tetragonal Mo5Si3(100)/rhombohedral IrF3(10-11)
functional: r²SCAN+rVV10
interface dipole barrier: -2.54 eV

ZrSe2/PdSe2 heterobilayer
functional: r²SCAN+rVV10
interfacial dipole step ΔV: 0.052 eV